DFT results

crystal; symmetry; theory; remark; E_mix (ref. LaFe2PN and LaFe2AsN, both Cmcm) [meV per atom]
La2Fe4AsPN2; #38; SCAN; doubtful: it includes the strain energy of another functional's geometry; -160.8